DFT results

compound  space group  case  observed  method  remark  result
KLiZnSbP  P4/nmm  -  -  rev-vdW-DF2  -  formation enthalpy -0.46 eV atom⁻¹
BaHgBi  P3m1  -  -  r2SCAN  -  mean atomic volume 36.3 Å³/atom
LiLuSi  F-43m  -  -  r2SCAN  -  formation enthalpy -0.32 eV atom⁻¹
Zn4BiSb7  P2_1  temperature: 600, bands: hse06, carriers: electrons, doping: 19  -  AMSET without the carriers' screening of phonons (r2SCAN's bands fitted to HSE06's, with spin-orbit coupling)  -  intrinsic electron–polar-phonon scattering rate at 600 K 14.8 per ps; Seebeck coefficient calculated with AMSET at 600 K and an electron concentration of 10¹⁹ cm⁻³ -430 μV/K
Li6GeSbS2  I4/mmm  -  -  r2SCAN, for the best-conducting or the mean polarisation  above a zero of ε1 at 2.98 eV that is too damped to count  lowest plasmon resonance energy (max-conductivity or avg. polarization) 14.83 eV
Sn2GeI6  R-3  -  -  r2SCAN+rVV10  -  formation enthalpy -0.45 eV atom⁻¹
KB4N4  R3m  -  -  r2SCAN+rVV10  -  mean atomic volume 17.9 Å³/atom
LiNd2HO3  Immm  -  -  r2SCAN  -  bulk elastic modulus 146 GPa
MnO  I-4m2  -  MnO (manganosite, Fm-3m): band gap 3.6 eV  r2SCAN  -  calculated band gap Eg 0.42 eV
Li2SrSiTe2Se2  Fmm2  -  -  r2SCAN+rVV10  -  shear modulus μ 18 GPa; Young's modulus 45 GPa
MnFeGe2  P21  (10-2) surface  -  r2SCAN  -  workfunction 4.41 eV
Ac2Sn2O7  Fd-3m  temperature: 300, grain: 20  -  r2SCAN  -  highest principal lattice thermal conductivity (LTC) at room temperature from an r2SCAN phonon BTE calculation 6.82 W m⁻¹ K⁻¹; r2SCAN-BTE orientationally averaged lattice thermal conductivity at room temperature in the isotopically pure limit 6.85 W m⁻¹ K⁻¹; four-phonon contribution to the total scattering rate of heat-carrying phonons at room temperature (BTE, r2SCAN) 9.9 %; mean free path above which phonons carry half of the heat at room temperature (Boltzmann transport, r²SCAN) 79.2 nm; r2SCAN phonon thermal conductivity in the a direction at room temperature from Boltzmann transport theory 6.82 W m⁻¹ K⁻¹; κL along b at room temperature (r2SCAN, phonon BTE) 6.82 W m⁻¹ K⁻¹